First-principles data

r2SCAN+rVV10 run on Cs2Re2S5 (space group R-3c, rhombohedral) finished: energy of formation = -0.95 eV per atom